1. LuOsH6 (#166): r²SCAN V/N 8.1 Å^3/atom
2. B<sub>2</sub>Ga<sub>4</sub>As<sub>3</sub>Sb<sub>3</sub> (P3m1, no. 156): PET-OMat-S+D3(BJ) (machine-learned potential) formation energy per atom 0.22 eV per atom